Calculated properties

Task: estimate the ωB97X-D3(BJ) result for the initial complex formed by CoCl2 and SiHCl3 en route to Co(SiCl3)Cl and HCl via gas-phase silylation (quartet PES).
Answer: entropy difference ΔS vs. free reactants (298 K, 1 bar) -138.8 J/(mol K), Co–Cl bond length (additional bond between the reactants) 2.61 Å, Mayer bond order (MBO) of the additional Co–Cl bond linking the reactants 0.24, q_Hirshfeld (first reactant fragment) -0.30 e and integrated spin density on the atoms of reactant 1 2.92

Q: What does HSE06 on r2SCAN+rVV10 geometries give for wurtzite Al0.67Sc0.33N co-doped with Ca (8.33% of cation sites) and Hf (8.33% of cation sites) (zero pressure, single Al24Sc16Hf4Ca4N48 SQS realization, uniform (no nucleation or domain walls) switching through the layered hexagonal structure)?
A: The calculated energy gap (at the transition state) is 2.21 eV.

Q: What does r2SCAN give for an O atom (bonded to 4 In; 3.86 Å from the defect) at an O vacancy (charge +2; the missing O was bonded to 4 In; nearest metals In at 2.2 Å, In at 2.4 Å, In at 2.7 Å, In at 2.7 Å and In at 3.3 Å) in indium gallium oxide (amorphous, 3 In per 1 Ga) (remark: not checked against measurements; a learned potential made the glass; includes a lasting rearrangement of the glass; without the cell's charged background, about 0.2 eV higher per unit of positive charge; with the core hole its sign may differ)?
A: The O 1s binding energy shift without final-state effects, relative to the O average in the defect-free film is -0.12 eV and the initial-state O 1s core-level shift (CLS) from the same atom's binding energy in the pristine structure is -0.34 eV.

Task: estimate the r2SCAN+rVV10 result for Pd(111) + 7.6 Br/nm² (adsorbed on the bare surface) (surface unit cell of 0.79 nm²) (remark: a rebuilt layer, which a real surface needn't reach; its electronic state is in doubt; r2SCAN+rVV10's magnetism here may be an artefact; this method missed its lab check on level shifts).
Answer: work function 5.51 eV and work-function difference, modified minus unmodified surface 0.25 eV

Q: What does LAK on r2SCAN geometries give for an In atom (bonded to 5 O; 2.76 Å from the defect) at interstitial H (charge -1; as H on metal; nearest metals In at 1.9 Å, In at 2.8 Å, In at 2.8 Å, In at 3.1 Å and In at 3.5 Å) in a-In2O3 (remark: such values missed their lab check, which had only other elements; a learned potential made the glass; usually not the lowest form at this charge)?
A: The QCC C_Q for In-115 is 264 MHz.

Q: What does r2SCAN give for an O atom (bonded to 2 Ga; to 3 Ga without the defect; 1.63 Å from the defect) at an O vacancy (charge +2; the missing O was bonded to 3 Ga; nearest metals Ga at 1.8 Å, Ga at 2.0 Å, Ga at 2.3 Å, Ga at 2.5 Å and Ga at 3.2 Å) in indium gallium oxide (amorphous, 1 In per 5 Ga) (remark: such values missed their lab check; a learned potential made the glass; includes a lasting rearrangement of the glass)?
A: The C_Q(¹⁷O) is -5.21 MHz and the asymmetry parameter η of the electric field gradient tensor is 0.38.

Task: estimate the HSE06 on r2SCAN+rVV10 geometries result for tetragonal (P42/nmc) HfO2 with Sc on 12.5% of the cation sites and compensating vacancies on 3.12% of the O sites (clamped to the polar phase's (111) plane at 0% biaxial strain, in its own lowest orientation, one quasi-random Hf28Sc4O62 cell) (remark: the same calculation in r2SCAN+rVV10 missed its lab check; the tetragonal cell is distorted, and is tetragonal only on average).
Answer: ΔE vs. polar Pca21 film 12.6 meV per formula unit

Q: What does LAK on r2SCAN geometries give for an O atom (bonded to 1 In and 2 Zn; 2.90 Å from the defect) at an O vacancy (charge +2; the missing O was bonded to 4 In; nearest metals In at 1.7 Å, In at 2.5 Å, In at 2.7 Å, In at 2.7 Å and Zn at 3.5 Å) in indium zinc oxide (amorphous, 1 In per 1 Zn) (remark: such values missed their lab check; a learned potential made the glass; the structure isn't a minimum in HSE06)?
A: The C_Q(¹⁷O) is 4.41 MHz.

Q: What does r2SCAN+rVV10//rev-vdW-DF2 give for the reaction 12 HfCpCl3(g) + SiCl4(g) → Hf2Si(s) + 10 HfCl4(g) + 30 C2H2(g) (remark: this method missed its lab check, putting depositions too far uphill)?
A: The reaction energy (electronic) is 79.86 eV, the thermodynamic driving force as ΔG of reaction at 200 °C, each gas at 1 bar is 55.35 eV, the thermodynamic driving force as ΔG of reaction at 300 °C, each gas at 1 bar is 50.87 eV and the thermodynamic driving force as ΔG of reaction at 400 °C, each gas at 1 bar is 46.36 eV.

Q: What does HSE06 + one-dimensional multiphonon theory give for interstitial H next to interstitial H in β-Si3N4 (space group P63/m) (net spin 1 μB at charge -1 and 0 μB at charge -2, in a metastable form at charge -1) (remark: one charge is never the lowest (negative U); the pair isn't bound at some charges; such values missed their lab check badly, and real capture can be far faster)?
A: The σn(T = 300 K) for direct multiphonon capture of an electron at a defect of charge -1 is 1.2e-20 cm², the σn(T = 150 K) for direct multiphonon capture of an electron at a defect of charge -1 is 1e-21 cm², the σn(T = 450 K) for direct multiphonon capture of an electron at a defect of charge -1 is 6.1e-20 cm², the direct multiphonon rate coefficient for electron capture at T = 300 K into the defect with initial charge q = -1 is 1.6e-13 cm³/s and the activation energy of the electron capture cross-section near 300 K, charge state -1 is 0.10 eV.

Q: What does RPBE-D3//r2SCAN+rVV10 give for bare m-HfO2(-111) with adsorbed Co(CO)3(NO) (adsorbed as the whole molecule, 0.76 per square nanometre) (remark: not checked against measurements)?
A: The adsorption energy (negative if bound) is -0.58 eV.

Q: What does rev-vdW-DF2 on r2SCAN+rVV10 geometries give for one Ne atom in Al3O3N (amorphous) (at one cell's bottleneck, in a ring of 5 Al, 1 N and 4 O atoms, centred 1.61 Å from the nearest atom of the undisturbed glass, closest contact Ne to O 2.12 Å) (remark: not checked against measurements; a learned potential made the glass)?
A: The Ea for permeation (highest transition state on the easiest route through the glass vs. the free gas) is 3.10 eV and the migration energy Em (deepest site to the peak of the lowest-barrier path across the glass) is 2.81 eV.

Q: What does LAK ΔSCF on r2SCAN geometries give for a Zn atom (neighbours O at 1.95, 2.01, 2.18 and 2.44 Å; H at 1.63 Å; nearest metal Zn at 2.65 Å; 1.63 Å from the defect) at interstitial H (charge -1; as H on metal; nearest metals Zn at 1.6 Å, Zn at 1.7 Å, In at 2.8 Å, Zn at 2.8 Å and Zn at 3.3 Å) in indium zinc oxide (amorphous, 1 In per 2 Zn) (remark: not checked against measurements; a learned potential made the glass; usually not the lowest form at this charge; without the cell's charged background, about 0.2 eV higher per unit of positive charge)?
A: The Zn 2p core-level binding energy shift relative to the Zn average in the defect-free film is 0.47 eV.

Task: estimate the LAK on r2SCAN geometries result for a Ga atom (with a share of the trapped electrons; neighbours O at 1.86, 1.87 and 1.87 Å; nearest metal Zn at 2.61 Å; 1.63 Å from the defect) at an O vacancy (charge 0; the missing O was bonded to 1 Ga and 3 Zn; nearest metals Ga at 1.6 Å, Zn at 1.7 Å, Zn at 1.8 Å, Zn at 2.7 Å and Zn at 3.0 Å) in In-Ga-Zn oxide (amorphous, 1:3:6 metal atomic ratio) (remark: such values missed their lab check; a learned potential made the glass; the sign means little, as η is near 1).
Answer: ⁷¹Ga NMR quadrupolar coupling parameter C_Q -6.6 MHz and asymmetry parameter η of the electric field gradient tensor 0.87

Task: estimate the HSE06 (partly with r2SCAN force constants) + T-matrix result for Ti in an interstitial position in c-BN (uncharged) (remark: not checked against measurements; from a small supercell, whose images affect the defect strongly).
Answer: ν_res, lowest resonant scattering frequency of phonons, sharp or broad, from phase shifts 8.5 THz

Task: estimate the HSE06 ΔSCF on r2SCAN geometries result for an In atom (with a share of the trapped electrons; neighbours O at 2.11, 2.16, 2.22, 2.34 and 2.42 Å; nearest metal In at 2.90 Å; 2.87 Å from the defect) at interstitial H (charge -1; as a hydroxyl; nearest metals Zn at 2.3 Å, Zn at 2.4 Å, Zn at 2.5 Å, In at 2.9 Å and Zn at 2.9 Å) in In-Ga-Zn oxide (amorphous, 5:1:6 metal atomic ratio) (remark: not checked against measurements; a learned potential made the glass; it may ionize in a larger cell; metals trap two of the electrons, and in HSE06 such forms are almost never as stable as charge +1; includes a lasting rearrangement of the glass; without the cell's charged background, about 0.2 eV higher per unit of positive charge).
Answer: In 3d core-level binding energy shift relative to the In average in the defect-free film -0.47 eV

Q: What does HSE06 give for interstitial H (charge 0; as H on metal; nearest metals Zn at 1.7 Å, Ga at 2.4 Å, In at 2.7 Å, Zn at 2.8 Å and Ga at 2.9 Å) in a-InGaZnO4 (remark: not checked against measurements; a learned potential made the glass; the structure isn't a minimum in HSE06)?
A: The energy gained per defect on disproportionation into the two neighbouring charge states, positive if this form is never stable, hydride only at -1 is 1.94 eV.

Q: What does DLPNO-CCSD(T)/CBS//B3LYP-D4 plus ωB97M-V/SMD solvation give for the aqueous cleavage of the Si-Si bond of SiH3-SiH3 (a cluster model of silicon) by F⁻ (no further explicit waters, etchant at 1 mol/L, associative path) (remark: this method missed its lab check; no saddle was found, so a constrained structure stands in for it; in ωB97M-V/SMD it lies below a neighboring minimum, so is no barrier from that side; with so few waters the separated reactants lie too high, so the etchant seems too reactive)?
A: The Gibbs free energy of TS2 (Si–Si bond cleavage) relative to the separated reactants at 25 °C is 6.2 kJ/mol.

Task: estimate the HSE06 on r2SCAN geometries result for an In atom (bonded to 6 O at 2.11 to 2.47 Å) in In-Ga-Zn oxide (amorphous, 3:1:1 metal atomic ratio) (defect-free quenched configuration #6) (remark: such values missed their lab check, which had only other elements; a learned potential made the glass; the sign means little, as η is near 1).
Answer: QCC C_Q for In-115 181 MHz

Q: What does PBEsol give for the band of the antisymmetric Si-C stretch of CH3 bonded to Si (mixed with the rock of CH3 bonded to Si; one mode per cell) at the reacting site after the step O-H* + SiMe3(NMe2) → O-SiMe3* + HNMe2 on hydroxylated α-Al2O3(1-102) with terminal and bridging OH densities of 4.1 and 4.1 nm⁻² (1.2 nm² supercell) (remark: not checked against measurements; the product may have lower forms)?
A: The surface-normal component of the infrared intensity per cell is 0.2 km/mol.

Task: estimate the B2GP-PLYP-D3(BJ)//ωB97X-D3(BJ) result for the gas-phase dissociative electron attachment e⁻ + ScCl2(NHtBu) → ScCl2⁻ + NHtBu (remark: not checked against measurements).
Answer: thermochemical reaction threshold ΔE(0 K) 2.78 eV

Task: estimate the HSE06 on r2SCAN+rVV10 geometries result for wurtzite AlN co-doped with Be (12.5% of cation sites) and Zr (12.5% of cation sites) (zero pressure, single Al36Be6Zr6N48 SQS realization, uniform (no nucleation or domain walls) switching through the layered hexagonal structure) (remark: not checked against measurements).
Answer: activation barrier for ferroelectric switching 168.4 meV per formula unit

Q: What does r2SCAN give for Ni on Dy's site in Dy2O3 (space group Ia-3) (on the 8a site with 6 O neighbours at a mean 2.28 Å) (remark: this charge state isn't settled)?
A: The shortest Ni–O bond length, q = +3 is 1.87 Å and the Ni off-site displacement, q = +3 is 0.29 Å.

Q: What does PBE0-D3(BJ)//ωB97X-D3(BJ) give for the gas-phase abstraction Sc(Me-amd)3 + H → Sc(CH3NC(CH2)NCH3)(Me-amd)2 + H2 (Me-amd: N,N'-dimethylacetamidinate) (remark: the same calculation in ωB97M-V missed its lab check on transition metals' reaction enthalpies)?
A: The ΔHr(T = 298 K) is -25.9 kJ/mol.

Q: What does ωB97M-V//ωB97X-D3(BJ) give for the gas-phase ligand exchange Ti(N(CH3)2)2Cl2 + Al(CH3)3 → Ti(N(CH3)2)(CH3)Cl2 + Al(N(CH3)2)(CH3)2?
A: The Eckart tunneling correction factor for the highest transition state at 100 °C is 1, the Eckart tunneling correction factor for the highest transition state at 200 °C is 1, the Eckart tunneling correction factor for the highest transition state at 300 °C is 1 and the Eckart tunneling correction factor for the highest transition state at 400 °C is 1.

Q: What does RPBE on rescaled r2SCAN geometries give for Br trapped at a vacancy of Ni in Ni3Al (space group Pm-3m) (remark: not checked against measurements; run without spin, though r2SCAN would give the crystal moments; the small cell strains the interstitial, raising its energy)?
A: The log10 of the vacancy concentration per host atom required to trap 50% of the Br at 100 °C is -57.3, the log10 of the vacancy concentration per host atom required to trap 50% of the Br at 400 °C is -32.1 and the log10 of the vacancy concentration per host atom required to trap 50% of the Br at 800 °C is -20.5.

Task: estimate the HISS result for an interfacial N dangling bond backed by two Si and one Al, with H added, in Si3N4 on the polar faces of Al0.25Ga0.75N (Al0.25Ga0.75N(0001) metal face/a-Si3N4 interface 1, 1.1 Å into the Si3N4) (remark: one site in one model; shallow levels aren't counted; a lower structure may be missing).
Answer: charge state stable throughout the band gap of Al0.25Ga0.75N 0.00 e

Q: What does RPBE give for BAs (space group No. 216) (hydrostatic tensile loading)?
A: The negative pressure −P at an average linear strain of 12% is 20.1 GPa, the negative pressure −P at an average linear strain of 14% is 20.5 GPa, the negative pressure −P at an average linear strain of 16% is 20.5 GPa, the negative pressure −P at an average linear strain of 18% is 20.3 GPa and the negative pressure −P at an average linear strain of 20% is 19.8 GPa.

Q: What does r2SCAN on HSE06 geometries give for a Sc–Ca defect pair (Sc_Al–Ca_Al) in wurtzite AlN (charge 0, spin 1/2, about C1 symmetry, nucleus: N with 4 Al at 1.85 to 1.90 Å, 2.78 Å from the atom with the most spin)?
A: The ¹⁴N nuclear quadrupole coupling constant is -0.14 MHz and the atomic spin population (Voronoi partitioning) is 0.071 electrons.

Task: estimate the HSE06 result for a Mg–F defect pair (Mg_Ti–F_O) in anatase TiO2 (space group No. 141) (charge 0, spin 1/2, about C2v symmetry, nucleus: O with 2 Ti at 2.07 Å and 1 Mg at 2.17 Å, with the most spin) (remark: this charge is never the stable one).
Answer: p-projected spin magnetization within the atom's PAW sphere 0.708 electrons

Q: What does r2SCAN+rVV10//rev-vdW-DF2 give for Ni(Me-amd)2 adsorbed on Al-terminated NiAl(100) (Me-amd: N,N'-dimethylacetamidinate) (remark: the same calculation in rev-vdW-DF2 missed its lab check; some starts fell apart, so it may be short-lived)?
A: The adsorption energy E_ads (negative = bound) is -6.67 eV and the formation energy ΔEf with respect to solid nickel and gaseous CH4, NH3 and H2 is 5.02 eV.

Q: What does HSE06 on r2SCAN geometries give for an O atom (bonded to 4 Ga; 2.47 Å from the defect) at an O vacancy with one H 3.6 Å away (charge -1; as H on metal; the missing O was bonded to 1 In and 2 Ga; the metals nearest to the vacant site are In at 1.5 Å, Ga at 1.7 Å, In at 2.5 Å, Ga at 3.0 Å and Ga at 3.3 Å) in indium gallium oxide (amorphous, 1 In per 2 Ga) (remark: such values missed their lab check; a learned potential made the glass; metals trap two of the electrons, and in HSE06 such forms are almost never as stable as charge +1)?
A: The C_Q(¹⁷O) is -3.58 MHz.